[TASK] near-interface O vacancy with both H and F added, for a-Al2O3 on a-InGaZn4O7, 0.2 Å into the amorphous Al2O3 from interface 1 (remark: one site in one model; a metastable level in HSE06; the same calculation in HSE06 missed its lab check): E(+1/0) − E_V, with E_V of amorphous InGaZn4O7 = 0.08 eV
[HISS] O vacancy with added H near the amorphous HfO2/amorphous InGaZn4O7 interface, 1.8 Å into the amorphous HfO2 from interface 1 (remark: one site in one model; a metastable level in HSE06; includes a wider rearrangement of the stack; the same calculation in HSE06 missed its lab check): E(+2/+1) − E_V, with E_V of amorphous InGaZn4O7 = 1.74 eV